{"formula": "Hf3Sc on amorphous HfO2", "xc": "DFT (r2SCAN)", "remark": "a learned potential made the glass", "electrode work function (WF) after interface cleavage [eV]": 3.272, "rigid work of separation [J/m2]": 3.739}